HSE06 gives LaPS3 (space group Pna2_1) a theoretical minimum direct band gap of 1.84 eV.
HSE06 predicts that CdIn2SiAs4 (space group I-42m) has a theoretical minimum direct band gap of 0.90 eV.